Simulation summary

clean Si(001)-(2×1) surface, band of the Ge-H stretch of GeH3 bonded to Si (the lower in wavenumber of 2 such; one mode per cell) at the reacting site after the step GeH4(g) → GeH3* + H* (at the two atoms of one dimer (bare Si and bare Sn)), 2.4 nm² supercell by rev-vdW-DF2 (remark: the product may have lower forms) => harmonic frequency 2013 1/cm
clean cobalt (0001) surface, ordered monolayer of the phosphonic acid C10H6F17O3P (R-PO(OH)2 → RPO3H* + ½ H2, R = 1H,1H,2H,2H-perfluorodecyl), surface density 3.81 molecules per nm², 2 in each cell by BEEF-vdW on rev-vdW-DF2 geometries (remark: not checked against measurements) => work function of the bare surface 5.14 eV
RP Ca<sub>4</sub>Hf<sub>3</sub>O<sub>10</sub>, single-domain P21/c phase at 0 K, (001) thin film with +2% in-plane biaxial strain, axes as in the undistorted RP cell, a ≤ b, strain held fixed by r²SCAN+rVV10 with PBEsol's Born charges and ε∞ (remark: not checked against measurements; the Ruddlesden-Popper cell can't hold tilts that may lower it) => ⟨ε<sub>s</sub>⟩ 24.9, total (electronic + ionic) out-of-plane dielectric constant 19.2, a-axis static dielectric constant 27.8, static permittivity in the b direction 27.8, zero-frequency relative permittivity for E ∥ c 19.2
the reaction TiF4* + SiI3* → TiF3* + SiFI3* on Si/Ti-terminated C54-TiSi2(131) (axes a < b < c) by harmonic transition-state theory on r²SCAN+rVV10//rev-vdW-DF2 (remark: the same calculation in rev-vdW-DF2 missed its lab check on barriers; an adsorbate has partly split; close to its periodic image, so may depend on the cell's size; only an estimate, as no saddle converged) => log10 of the backward rate constant in site⁻¹ s⁻¹ at 300 °C and unit coverages -0.4
SiH<sub>2</sub>CH<sub>3</sub> adsorbed at Co/Si-terminated CoSi(100) with 0.6 nm⁻² of pre-adsorbed iPr-dad, 1.56 nm² cell, iPr-dad: 1,4-diisopropyl-1,4-diazabutadiene by optB88-vdW//rev-vdW-DF2 (remark: the same calculation in rev-vdW-DF2 missed its lab check on clean surfaces; the clean surface's cell may differ in width) => ΔE<sub>ads</sub> relative to the clean surface (positive = weaker adsorption) -0.17 eV
Ge(100)-(2×1), with one H on each dimer atom, etch step (*Ge)2(*GeH)Ge(OH) + H2O(g) + NH3(g) → (*Ge)(*GeH)Ge(OH)2 + *GeH + NH3(g) (H2O breaking the Ge-Ge back bond, with NH3 as the proton's relay), 1.28 nm² cell by rev-vdW-DF2//r²SCAN+rVV10 (remark: r2SCAN+rVV10 missed its lab check on barriers; a barrierless path may exist) => E<sub>act</sub> (adsorbed reactants → TS) 1.72 eV, transition state energy E<sub>TS</sub> referenced to the free reactants 0.70 eV, reverse barrier height measured from the adsorbed product state 0.64 eV
Si DB backed by three N atoms near the GaN(1-100)/Si<sub>3</sub>N<sub>4</sub> interface, 5.0 Å deep in a-Si<sub>3</sub>N<sub>4</sub>, measured from interface 2 by DFT-HSE06 (remark: one site in one model; shallow levels aren't counted) => thermodynamically stable charge state for all Fermi levels in the GaN gap 1 e
HfO<sub>2</sub>/GaAs(110) interface with a nearby arsenic vacancy, IF 1, upper (110) GaAs face against HfO<sub>2</sub>, depth 5.0 Å in GaAs, NN: 4 Ga by DFT-HSE06 (remark: one site in one model; a metastable level; the defect moves or rebonds away from this site; this method missed its lab check) => vertical CTL from q = -2 to q = -3 with respect to the GaAs VBM 0.96 eV, Franck-Condon shift in the final state of the -2 → -3 charge transition 0.27 eV, vertical CTL from q = -3 to q = -2 with respect to the GaAs VBM 0.53 eV, Franck-Condon shift in the final state of the -3 → -2 charge transition 0.16 eV, total mass-weighted displacement, -2/-3 3.1 amu^½ Å
IrSi (space group Pnma), silicon-site gallium by RPBE on r²SCAN geometries (remark: not checked against measurements) => heat of solution of gallium (references: bulk Ga and bulk Si) 0.85 eV
RuSi (space group Pm-3m), zinc diffusion via vacancies, substitutional on the Si site, paired with V_Si by RPBE on r²SCAN geometries (remark: the same calculation in r2SCAN missed its lab check; may not be converged with the cell's size) => Q at fixed vacancy concentration 1.95 eV
V_O+H complex in a-InMgO with In:Mg = 5:1, defect charge +1, H bridging two In at 1.84 and 2.08 Å, H to nearest O 2.72 Å by DFT-r2SCAN (remark: a learned potential made the glass; this method's wavenumbers just missed their lab check) => frequency of the highest harmonic H mode 1445 1/cm, Bader atomic charge of H -0.47 e
the gas-phase dissociative ionization e⁻ + NbO(OH)(OiPr)2 → Nb(OH)(OiPr)2⁺ + O + 2 e⁻ by B2GP-PLYP-D3(BJ)//ωB97X-D3(BJ) (remark: not checked against measurements) => thermochemical threshold at 0 K 13.47 eV
InP (space group P6<sub>3</sub>mc), hexagonal wurtzite, shear plane (10-10), shear direction [-12-10], cell otherwise free to deform by DFT-r2SCAN => ρv² of the slowest elastic wave under 24.5% shear strain 7.0 GPa
gaseous Ge(vinyl)3, name: trivinylgermanium by G0W0@ωB97X-D3(BJ)//ωB97X-D3(BJ) (remark: not checked against measurements) => electron binding energy of occupied level 1, numbered downward from the highest with degenerate levels taken together 7.1 eV, electron binding energy of occupied level 2, numbered downward from the highest with degenerate levels taken together 10.1 eV, electron binding energy of occupied level 3, numbered downward from the highest with degenerate levels taken together 10.7 eV, electron binding energy of occupied level 4, numbered downward from the highest with degenerate levels taken together 10.9 eV, electron binding energy of occupied level 5, numbered downward from the highest with degenerate levels taken together 11.0 eV, electron binding energy of occupied level 6, numbered downward from the highest with degenerate levels taken together 13.5 eV
bare α-quartz SiO2(0001), closed by siloxane bridges, reaction SiMe3(NMe2) → SiMe3* + NMe2* (dissociative adsorption), surface cell area 1.44 nm² by r²SCAN+rVV10 (remark: this method missed its lab check on barriers; another bond may react more easily; may be largely strain) => barrier for the reverse reaction 0.08 eV
hydrogen-passivated germanium (001) surface with 2×1 periodicity, reaction AsH3(g) + H* → AsH2* + H2(g) (exchange with a surface group; the two bonds swap partners) at a surface Sn atom next to Ge, surface cell area 2.56 nm² by rev-vdW-DF2//r²SCAN+rVV10 (remark: not checked against measurements) => barrier height referenced to the adsorbed state 1.28 eV, relative energy of the transition state (zero = separated reactants) 1.10 eV, activation energy of the reverse reaction starting from the adsorbed products 1.83 eV, E<sub>a</sub>,overall incl. desorption (largest energy increase from any state to a later one) 1.28 eV
wurtzite ZnS containing 8.33 at.% calcium relative to total cations, unstressed single-domain crystal, disorder represented by a single Zn<sub>44</sub>Ca<sub>4</sub>S<sub>48</sub> quasirandom cell by r²SCAN+rVV10 (remark: not checked against measurements) => piezoelectric coefficient d<sub>33</sub> 8.8 pm/V, piezoelectric coefficient d<sub>31</sub> -3.8 pm/V, piezoelectric coefficient d<sub>15</sub> -5.6 pm/V, d33,f (clamped film, along c) 5.36 pm/V
splitting of the Ge-Ge bond by HF under aqueous conditions in the Ge(GeH<sub>3</sub>)(OH)<sub>2</sub>-GeH<sub>3</sub> cluster representing germanium, no extra explicit H2O, [etchant] = 1 M, direct route, no adduct by ωB97M-V/C-PCM//B3LYP-D4 (remark: this method missed its lab check) => G<sub>rel</sub> of the reactant complex (RC) at 25 °C, with the infinitely separated reactants set to zero -2.4 kJ mol⁻¹, ΔG<sub>TS</sub> (relative to separated reactants, Ge-F formation, Ge-Ge cleavage, H transfer, T = 25 °C) 183.4 kJ mol⁻¹, ΔG(separated reactants → product complex) at 25 °C -23.8 kJ mol⁻¹
a single In adatom at a close-packed step of Pt(100) by transition-state theory on RPBE with r²SCAN+rVV10's prefactor (remark: the same calculation in r2SCAN+rVV10 missed its lab check on barriers) => hop frequency per pathway on the terrace at 25 °C 190000 s⁻¹, hop frequency per pathway on the terrace at 100 °C 5.6e+06 s⁻¹, hop frequency per pathway on the terrace at 250 °C 2.7e+08 s⁻¹, hop frequency per pathway on the terrace at 400 °C 2.3e+09 s⁻¹
gas-phase dissociation PtCpMe3⁻ (rearranged) → PtCpMe2 + CH3⁻ by ωB97M-V//ωB97X-D3(BJ) (remark: not checked against measurements) => dissociation energy at 0 K 2.46 eV
amorphous Ga-Zn oxide (Ga:Zn = 5:1), hydroxyl's H at interstitial H (charge -1; with two electrons trapped on metals) by LAK on r²SCAN geometries (remark: such values missed their lab check, which had only other elements; a learned potential made the glass; some sites may ionize in a larger cell; some sites aren't minima in HSE06; most sites include a lasting rearrangement of the glass) => ²H C_Q magnitude (mean of 36 sites) 0.246 MHz, minimum magnitude of the ²H quadrupolar coupling constant C_Q over 36 sites 0.095 MHz, largest absolute ²H quadrupole coupling constant C_Q among 36 sites 0.310 MHz, spread (1 s.d.) in the absolute value of the nuclear quadrupole coupling constant C_Q of ²H among 36 sites 0.056 MHz, site-averaged ²H quadrupolar coupling magnitude abs(C_Q) over 20 sites with the host O bonded to 2 Ga 0.250 MHz, ²H quadrupole coupling e²qQ/h (C_Q), average magnitude over the 6 sites with the H-bearing O bonded to 2 Ga and 1 Zn 0.208 MHz
a-GaZnO (Ga:Zn = 1:2), O atom (of a hydroxyl; neighbours Zn at 1.87 Å (which has 4 O), Zn at 1.93 Å (4 O); H at 0.972 Å; 0.97 Å from the defect) at interstitial H (charge +1; as a hydroxyl; nearest metals Zn at 2.4 Å, Zn at 2.5 Å, Ga at 2.6 Å, Zn at 2.7 Å and Ga at 3.4 Å) by LAK with a full core hole on r²SCAN geometries (remark: such values missed their lab check; a learned potential made the glass; includes a lasting rearrangement of the glass) => O K-edge absorption onset shift relative to the same atom without the defect 2.08 eV, O K-edge absorption centroid shift relative to the same atom without the defect 0.81 eV
α-BeO, oxygen vacancy, μ<sub>tot</sub>(q = +1) = 1 μB, μ<sub>tot</sub>(q = 0) = 0 μB by r²SCAN + one-dimensional multiphonon theory with HSE06 coupling (remark: such values missed their lab check badly, and real capture can be far faster) => direct multiphonon-emission cross section for valence-band hole capture at 300 K, q = 0 4.3e-19 cm²
beryllium-doped cubic BN (space group F-43m), 1.56% B-site substitution, 1.3×10²¹ cm⁻³, periodic neutral impurities, r2SCAN lattice of the undoped host, spin-orbit coupling neglected by HSE06 on r²SCAN geometries (remark: not checked against measurements) => penetration of the Fermi level into the valence band of the impurity-free host with as many holes in a uniform negative background 0.225 eV